Computed values

compound, symmetry, case, theory, remark, result
CsRbY₂Se₄, "P6̄m2, No. 187", "(112̄0) surface plane, 4.2 Å film", HSE06 hybrid DFT, -, "computed direct gap E_g,dir 3.485 eV"
Ni6Mn5Fe, C2/m, -, DFT (PBEsol), doubtful, magnetic moment per atom 0.77 Bohr magnetons per atom
tetragonal magnesium orthotitanate, -, "Te atom occupying a Ti lattice site, 1 in 4", r2SCAN meta-GGA, doubtful: two programs disagree under PBEsol, energy of substitution 8.19 eV
BaCu₄As₂, "R3̄m, No. 166", "S atom occupying an As lattice site, 1 in 8", SevenNet-l3i5 (machine-learned potential), -, energy of substitution -0.53 eV